Computed values

underdense amorphous InGaZnO₄ of density 5.24 g/cm³, Ga atom (bonded to 4 O; 3.75 Å from the defect) at an O vacancy holding two H (charge 0; as two H on metals; the missing O was bonded to 2 Ga and 1 Zn; nearest metals Ga at 1.9 Å, Zn at 2.1 Å, Ga at 2.2 Å, In at 3.4 Å and Ga at 3.7 Å) by LAK on r2SCAN geometries (remark: such values missed their lab check; a learned potential made the glass) → C_Q (e²qQ/h) of ⁷¹Ga -15.8 MHz